Relaxed structures from a DFT study of the aqueous cleavage of the Si-O bond of Si(CH3)2(OH)-OSiH3 (a cluster model of a low-k organosilicate) by water (helped by NH3); 3 further explicit waters

They can include metastable forms and fragments. Learned potentials proposed many of the starting structures.

The reactants' complex (2 C, 21 H, 1 N, 6 O and 2 Si atoms, singlet), relaxed in B3LYP-D4 in a continuum of water:
32
pbc="F F F"
C -2.587 -1.738 0.74
Si -1.867 -0.255 -0.131
C -2.514 -0.121 -1.876
O -0.252 -0.251 -0.085
O -2.442 1.098 0.688
Si -1.826 2.398 1.469
O 3.393 0.71 0.813
N 1.374 1.59 -1.037
O 1.169 -2.097 -1.289
O 3.783 -1.424 -0.92
O 1.157 -0.288 2.136
H -2.239 -1.787 1.785
H -2.279 -2.67 0.237
H -3.69 -1.705 0.747
H -2.12 0.782 -2.371
H -3.615 -0.069 -1.895
H -2.205 -0.996 -2.472
H 0.633 0.867 -0.71
H -1.046 1.986 2.667
H -0.93 3.186 0.582
H -2.952 3.26 1.903
H 2.657 0.378 1.38
H 3.621 -0.063 0.244
H 1.621 1.437 -2.019
H 2.215 1.451 -0.437
H 1.019 2.544 -0.926
H 0.59 -1.42 -0.814
H 0.938 -2.951 -0.895
H 2.843 -1.721 -1.043
H 4.242 -2.189 -0.542
H 0.746 0.336 2.752
H 0.564 -0.279 1.32

The products' complex (2 C, 21 H, 1 N, 6 O and 2 Si atoms, singlet), relaxed in B3LYP-D4 in a continuum of water:
32
pbc="F F F"
C -1.295 0.579 -2.446
Si -1.677 0.029 -0.714
C -3.389 -0.644 -0.477
O -1.445 1.386 0.233
O 1.886 -0.557 -0.493
Si 2.728 -1.03 -1.789
O 2.461 -0.879 2.067
N 1.343 1.979 0.084
O -1.597 0.912 2.907
O -0.627 -1.163 -0.235
O -0.228 -1.408 2.514
H -1.969 1.391 -2.762
H -1.407 -0.258 -3.155
H -0.258 0.948 -2.515
H -3.546 -1.544 -1.094
H -3.557 -0.92 0.577
H -4.147 0.104 -0.76
H -1.552 1.275 1.214
H 3.923 -1.853 -1.425
H 3.238 0.129 -2.585
H 1.908 -1.859 -2.723
H 2.319 -0.805 1.076
H 3.041 -1.646 2.186
H 0.306 1.968 0.176
H 1.62 2.641 -0.647
H 1.765 2.265 0.972
H -1.078 1.545 3.426
H -1.053 0.081 2.886
H 0.36 -0.967 -0.368
H 1.651 0.98 -0.174
H 0.745 -1.247 2.487
H -0.468 -1.432 1.559

An intermediate (2 C, 21 H, 1 N, 6 O and 2 Si atoms, singlet), relaxed in B3LYP-D4 in a continuum of water:
32
pbc="F F F"
C 0.409 1.288 -0.971
Si 0.901 -0.496 -0.617
C 2.692 -1.057 -0.798
O 0.371 -1.002 -2.264
O 1.226 0.01 1.24
Si 2.396 -0.248 2.333
O -2.817 -1.098 -0.674
N -0.805 1.522 2.222
O -1.989 -0.186 -3.167
O -3.227 1.09 0.861
O -0.222 -1.612 0.052
H 0.997 2.008 -0.384
H 0.517 1.531 -2.039
H -0.653 1.438 -0.713
H 2.927 -1.866 -0.085
H 2.92 -1.427 -1.809
H 3.381 -0.225 -0.579
H 0.436 -1.957 -2.407
H 3.688 0.404 1.975
H 2.684 -1.696 2.549
H 1.967 0.318 3.645
H -0.949 1.303 3.213
H -2.684 -0.784 -1.599
H -1.7 1.362 1.696
H -0.541 2.509 2.142
H -0.023 0.917 1.83
H -2.221 -0.737 -3.929
H -1.078 -0.498 -2.882
H -3.109 0.302 0.263
H -3.419 1.831 0.266
H -0.175 -1.599 1.019
H -1.901 -1.345 -0.391
